outward diffusion of H at the Co/Si-terminated CoSi(100) surface (the most weakly bound atom of an adsorbed layer of 10.3 H atoms/nm² (8 per cell), with the others left on the surface, from its most stable site 2.15 to 4.3 Å deep to that up to 2.15 Å deep) was studied in r2SCAN+rVV10 on rescaled rev-vdW-DF2 geometries (remark: not checked against measurements; the slab may have a lower magnetic state; metastable, as a structure with two adatoms bonded lies lower; a lower minimum on the inner side makes the barrier from there higher; not the effective barrier, as the route passes a lower minimum that would trap the atom), where its energy of the saddle point relative to the starting site (without zero-point energy) equals 0.63 eV.
Within r2SCAN+rVV10, the etch step (*N)SiF3 + HF(g) → *NH + SiF4(g) (HF breaking the last Si-N back bond, with a neighbouring group of the surface as the proton's relay; once the site has reacted with 2 HF) on amorphous Si3N4 with 4.3 NH2 and 4.3 NH per nm² (at the Si that starts bonded to F at 1.58, F at 1.58, F at 1.58 and N at 1.67 Å, whose 1.67 Å bond breaks, 1.16 nm² cell) (remark: not checked against measurements; its edge-sharing tetrahedra may be unusually reactive; one patch of a glass that a learned potential made; one site of one small amorphous model; the surface is metastable, as it has a lower form) is found to have a reaction energy (from the separated reactants to the separated products) of 0.04 eV.
Vacancy-mediated osmium diffusion in RuSi in Pm-3m, cubic (substitutional on the Ru site, paired with V_Ru) was studied in r²SCAN (remark: this method missed its lab check; sensitive to the numerical settings), where its activation energy of diffusion at a fixed vacancy concentration equals 4.74 eV.
Within harmonic transition-state theory on r2SCAN+rVV10//rev-vdW-DF2, Al(C2H5)2(Cp)(ads) → Al(C2H5)2(ads) + Cp(ads) on RhAl(110) with Al/Rh termination (remark: the same calculation in rev-vdW-DF2 missed its lab check on barriers; an adsorbate's ring lies on the surface, and has nearly left its metal) is found to have a log10 of the forward rate constant in s⁻¹ (200 °C) of 6.8, a log10 of the forward rate constant in s⁻¹ (300 °C) of 8.1 and a log10 of the forward rate constant in s⁻¹ (400 °C) of 9.1.
An O atom (bonded to 2 In and 2 Zn at 2.00 to 2.23 Å) in amorphous InZnO_x (In/Zn = 2/1) (sample 7, generated by quenching, no defect introduced) was studied in r²SCAN (remark: such values missed their lab check; a learned potential made the glass), where its quadrupole coupling C_Q of ¹⁷O equals -2.64 MHz and its field-gradient asymmetry η equals 0.84.
An ordered monolayer of the aminosilane C11H19NSi (O-H* + R-SiMe2(NMe2) → O-SiMe2R* + HNMe2, R = benzyl) on OH-terminated α-quartz SiO2(0001) with 9.7 geminal OH groups per nm² (surface density 1.95 molecules per nm², 2 in each cell) was studied in optB88-vdW on rev-vdW-DF2 geometries (remark: this kind of calculation missed its lab check; such changes were mostly too negative), where its change in work function on coating (the step in the vacuum level, with no band bending) equals -0.67 eV.
Ti(W) in tungstenite (WS2) in P63/mmc, hexagonal (2H polytype, at the measured lattice, charge 0, atom: W with 6 S at 2.39 to 2.40 Å, 3.2 Å from the defect) was studied in PBEsol ΔSCF on r2SCAN geometries (remark: such values missed their lab check, which had only other elements), where its core-level W 4f binding-energy shift (relative to the perfect crystal) equals -0.32 eV.
Within transition-state theory on HSE06-D3(BJ)//r2SCAN+rVV10 with a ωB97M-V cluster correction, the etch step (*Ge)SiH3 + *Ge-H → *Ge + *Ge + SiH4(g) (SiH4 leaving, with a neighbour's H; once the site has reacted with 2 H2) on Si0.5Ge0.5(100)-(2×1):H (one H per dimer atom) (initial coordination shell of the reacting Si: 3 H at 1.48, 1.48 and 1.49 Å plus 1 Ge at 2.39 Å, scissile bond 2.39 Å, supercell area 1.22 nm²) (remark: r2SCAN+rVV10 missed its lab check on barriers; one random arrangement of the alloy) is found to have a log10 of the rate constant of crossing the barrier in s⁻¹ (25 °C) of -12.8, a log10 of the rate constant of crossing the barrier in s⁻¹ (250 °C) of -1.3 and a log10 of the rate constant of crossing the barrier in s⁻¹ (600 °C) of 4.9.
Within HSE06, the N(i)–Ga(Al) pair in AlN (charge +2, spin 1/2, about C1 symmetry, nucleus: Al with 4 N at 1.83 to 2.00 Å, 2.48 Å from the atom with the most spin) (remark: the isotropic part lacks core polarization) is found to have an isotropic ²⁷Al hyperfine coupling a of 26.4 MHz and an axial ²⁷Al hyperfine coupling b (A∥ = a + 2b) of 5.10 MHz.
Within ωB97M-V//r2SCAN+rVV10, the reaction NiCl2(NH3)* + NH3(g) → NiCl2(NH3)2* at a top Ni atom (originally bonded to 5 O) on bare NiO(100) (1.38 nm² cell) (remark: not checked against measurements) is found to have a reaction energy of the ligand's uptake of -0.74 eV.
a supported cluster of 6 niobium atoms on bare β-Mo2N(001) (no chemical reaction with the support) was studied in PBEsol (remark: the same calculation in r2SCAN+rVV10 missed its lab check; rests on an intact structure that is metastable against reacting with the surface), where its energy of the heaped or upright form less the flat-lying form equals 0.41 eV.
Within HSE06, an N vacancy with added O near the interface of Si3N4 on the polar faces of Al0.25Ga0.75N (in Al0.25Ga0.75N, 1.4 Å from the metal-polar Al0.25Ga0.75N(0001)/Si3N4 interface (no. 1)) (remark: one site in one model; not checked against measurements) is found to have a binding energy (positive if bound) relative to a free O atom (charge +1 before and after) of 7.77 eV, a binding energy (positive if bound) relative to a free O atom (charge -1 before and after) of 6.45 eV, a binding energy (positive if bound) relative to a free O atom (Fermi level at the VBM of Al0.25Ga0.75N) of 6.47 eV, a binding energy (positive if bound) relative to a free O atom (Fermi level at mid-gap of Al0.25Ga0.75N) of 7.77 eV and a binding energy (positive if bound) relative to a free O atom (Fermi level at the CBM of Al0.25Ga0.75N) of 7.07 eV.
The Ti(Zr)–Sc(Zr) pair in m-ZrO2 (charge 0, spin 1/2, about C1 symmetry, nucleus: O with 2 Zr at 2.05 to 2.07 Å and 1 Sc at 2.12 Å, 2.69 Å from the atom with the most spin) was studied in DD-PBE0 on HSE06 geometries (remark: a lower, rearranged state exists), where its isotropic ¹⁷O hyperfine coupling a equals -8.22 MHz, its axial ¹⁷O hyperfine coupling b (A∥ = a + 2b) equals -10.2 MHz, its quadrupole coupling eQVzz/h of ¹⁷O equals 1.08 MHz and its net spin on the atom (in its Voronoi cell) equals 0.059 electrons.
Within binary-encounter-Bethe (BEB) theory on G0W0 levels//ωB97X-D3(BJ), gaseous TeCl(OMe) (name: chloro(methoxo)tellurium) (remark: not checked against measurements) is found to have an electron energy at the peak of the ionization cross section of 68 eV.
Interstitial vanadium diffusion in WN in Pm-3m, cubic was studied in r²SCAN, where its Bader charge of V (at the transition state) equals 1.45 e, its magnetic moment of V (at the transition state) equals 0.94 μB, its relaxation volume (at the transition state) equals 14.1 Å³ and its shortest V-N distance (at the transition state) equals 1.77 Å.
Within r2SCAN+rVV10, the reaction Se-Se + CH3OH → Se-OCH3 + H-Se of one molecule with one Se-Se bond in a-GeSe2 (at one 2.31 Å bond picked for a low product, with the attacked Se bonded to 1 Se and 1 Ge, and the leaving Se to 1 Se and 1 Ge at an angle of 108° to the bond, at the transition state) (remark: a learned potential made the glass; the highest of 2 saddles) is found to have an imaginary wavenumber with the rest of the glass held still of 97 cm-1, a distance from the attacked Se to the leaving Se of 2.72 Å, a distance from the attacked Se to the molecule's O of 1.89 Å, a distance from the molecule's O to the transferred H of 2.23 Å and a distance from the leaving Se to the transferred H of 1.50 Å.
Ta(CH3O)4(NH3)* → Ta(CH3O)4* + NH3* on the N-terminated ε-TaN(10-11) surface was studied in harmonic transition-state theory on RPBE//rev-vdW-DF2, where its log10 of the forward rate constant in s⁻¹ (200 °C) equals 9.3, its log10 of the forward rate constant in s⁻¹ (300 °C) equals 10.2, its log10 of the forward rate constant in s⁻¹ (400 °C) equals 10.8 and its log10 of the backward rate constant in s⁻¹ (300 °C, per site at unit coverages) equals -1.0.
Interstitial K in stibnite Sb2S3 in Pnma was studied in r2SCAN+rVV10, where its distance from the K atom to its nearest neighbour, S (charge +1) equals 2.87 Å.
oxygen vacancy in amorphous In–W–O (In:W = 14:1) (sample size 12 (sites that can act as electron traps), Fermi level at EC) was studied in HSE06 (relaxed in HSE06) (remark: a learned potential made the glass; not checked against measurements; single trapped electrons weren't searched, and may be lower in hybrids), where its share of sites whose stable charge is +2 equals 92 % and its share of sites whose stable charge is 0 equals 8 %.
Within r²SCAN, a Si vacancy with added H near the interface of SiO2 on the polar faces of 4H-SiC (0.7 Å into the 4H-SiC from interface 1, the Si face, (0001), of 4H-SiC against SiO2) (remark: one site in one model; a metastable level in HSE06; the passivant doesn't stay bonded at the defect; the defect moves or rebonds away from this site; includes a wider rearrangement of the stack; its depth differs with its charge; a broken-symmetry spin state; the same calculation in HSE06 missed its lab check) is found to have a transition level above valence band of 4H-SiC (+2/+1) of 0.54 eV.
An In atom (bonded to 5 O; 3.86 Å from the defect) at an O vacancy with one H 2.0 Å away (charge -1; as H on metal; the missing O was bonded to 3 In; the metals nearest to the vacant site are In at 1.7 Å, In at 1.7 Å, In at 2.2 Å, Ga at 3.6 Å and Ga at 3.6 Å) in amorphous InGaZnO_x (In/Ga/Zn molar ratio 3/1/2) was studied in r²SCAN (remark: not checked against measurements; a learned potential made the glass; metals trap two of the electrons, and in HSE06 such forms are almost never as stable as charge +1; without the cell's charged background, about 0.2 eV higher per unit of positive charge; with the core hole its sign may differ), where its initial-state In 1s binding-energy shift (relative to its element's mean in the defect-free film) equals -0.29 eV and its initial-state In 1s binding-energy shift (relative to the same atom without the defect) equals 0.01 eV.
Within LAK on r2SCAN geometries, a Zn atom (bonded to 4 O; 2.50 Å from the defect) at interstitial H (charge +1; as a hydroxyl; nearest metals Zn at 2.3 Å, Zn at 2.5 Å, Zn at 2.5 Å, In at 2.6 Å and Zn at 2.7 Å) in amorphous InZnO_x (In/Zn = 1/2) (remark: such values missed their lab check; a learned potential made the glass) is found to have a quadrupole coupling C_Q of ⁶⁷Zn of 28.1 MHz.
the reaction Sc(Me-amd)Cp2* → Sc(Me-amd)(Cp)* + (Cp)* on Al/Sc-terminated Al3Sc(111) precovered with 10.3 Sc per nm² (2.03 nm² cell, Me-amd: N,N'-dimethylacetamidinate) was studied in harmonic transition-state theory on rev-vdW-DF2 (remark: this method missed its lab check on clean surfaces' barriers; the path may rise further; only an estimate, as no saddle converged; may be too fast, as any rise to the separated fragments isn't counted), where its log10 of the reaction probability per collision from the gas (300 °C) equals 0.0.
The V(C)–Mg(Si) pair in 4H-SiC in P63mc, hexagonal (4H polytype, charge 0, Cs symmetry, local vibrational mode: the 3rd highest of 3, mostly of atoms other than the defect's Mg, in a phonon gap) was studied in RPBE at r2SCAN's lattice (remark: its lab check passed, but had no case like this), where its harmonic wavenumber equals 676 cm-1.
Within HISS, Sn on Ga's site with added H near the interface of amorphous Al2O3 on β-Ga2O3(-201) (β-Ga2O3, 0.5 Å from interface 1) (remark: one site in one model; a metastable level in HSE06; the same calculation in HSE06 missed its lab check) is found to have a transition level above valence band of β-Ga2O3 (+2/+1) of 5.08 eV.
An ordered monolayer of the phosphonic acid C6H7O3P (R-PO(OH)2 → RPO3H* + H*, R = phenyl, H* on a surface anion) on clean (110) facet of RuO2 (surface density 5.1 molecules per nm², 2 in each cell) was studied in rev-vdW-DF2 (remark: this kind of calculation missed its lab check; r2SCAN+rVV10's magnetism here may be an artefact; such tilts were far too large; not every molecule is bonded to the surface; protons moved, so the layer isn't quite the equation's product; without spin, though the layer may be magnetic), where its mean tilt of the tails from the surface normal equals 13.5 degrees.
Within r2SCAN ΔSCF on r2SCAN+rVV10 geometries, a surface Cu atom (bonded to H and 8 Cu, and to Cl of the adsorbate; 0.1 Å above the adsorbate-free surface's top heavy atom) beside reacted HCl (split into Cl (on Cu) and H (on Cu)) on clean Cu(100) (adsorbate coverage of 0.99 per nm²) (remark: other products may be lower) is found to have a core-level Cu 2p3/2 binding energy (from the Fermi level, calibrated to one measured line) of 932.68 eV, a core-level Cu 2p3/2 binding-energy shift (relative to the substrate's own line) of -0.12 eV, an initial-state part of the Cu 2p3/2 shift (relative to the substrate's own line) of -0.39 eV and a final-state (screening) part of the Cu 2p3/2 shift (relative to the substrate's own line) of 0.27 eV.
Within DLPNO-CCSD(T)/CBS//B3LYP-D4 plus ωB97M-V/SMD solvation, splitting of Si(CH3)(OH)2–CH3 (a cluster mimicking low-k organosilica) at the Si–C bond by F⁻ in water (3 more H2O in the explicit shell, etchant at 1 mol/L, alternative route, not the lowest found, dissociative (bond breaks first)) (remark: this method missed its lab check; rough, as a constrained structure stands in for a saddle) is found to have a Gibbs energy barrier at 25 °C (largest rise from the reactants or any minimum reached first) of 213.8 kJ/mol.
Within DLPNO-CCSD(T)/CBS//B3LYP-D4 plus ωB97M-V/SMD solvation, H3PO4-induced Si–O bond scission in Si(CH3)(OH)2–OSiH3 (low-k OSG cluster model) in water (no additional explicit H2O molecules, 1 mol/L etchant, direct route without an adduct) (remark: this method missed its lab check; the change with temperature is unreliable) is found to have a log10 of the Eyring rate per bond in s⁻¹ (80 °C, 1 mol/L of etchant) of -4.1 and a log10 of the Eyring rate per bond in s⁻¹ (160 °C, 1 mol/L of etchant) of -2.7.
Within r2SCAN+rVV10//rev-vdW-DF2, OH(ads) on Ir(211) with an initial acetylacetonate coverage of 1.6 per nm² (1.82 nm² cell, acac: acetylacetonate) (remark: the same calculation in rev-vdW-DF2 missed its lab check on clean surfaces; the layer has a lower arrangement that the search missed; the search may have missed a lower arrangement of the layer) is found to have a formation energy (against H2O(g) and H2(g)) of -0.73 eV.
Within r2SCAN on r2SCAN+rVV10 geometries, one H2O molecule in a-GeSe (remark: not checked against measurements; a learned potential made the glass; in some cells a lower path may be missing, or what the saddle joins is unconfirmed, or the barrier is only a lower bound for its path) is found to have a barrier to permeation (highest point of the easiest path through the glass, relative to the free gas, median over 5 cells) of 0.81 eV and a barrier to diffusion (highest point of the easiest path through the glass, relative to the lowest site, median over 5 cells) of 1.09 eV.
Vacancy-mediated iridium diffusion in NiAl in Pm-3m, cubic (from substitutional Ir on the Al sublattice plus an Al vacancy, the most stable pair having Ir on an Ni site) was studied in RPBE on r2SCAN geometries (remark: not checked against measurements; a lower, disordered structure isn't counted), where its solute-vacancy binding energy (positive if they attract) equals 0.38 eV.